Computed values

The Si_Al-Ti_Al complex in aluminium nitride (charge 0, spin 1, about C1 symmetry, nucleus: Al with 4 N at 1.84 to 1.90 Å, 3.16 Å from the atom with the most spin) was studied in DFT-HSE06 (remark: the isotropic part lacks core polarization), where its a_iso(²⁷Al) equals 10.6 MHz and its ²⁷Al anisotropic hyperfine constant b (A∥ = a + 2b) equals 0.77 MHz.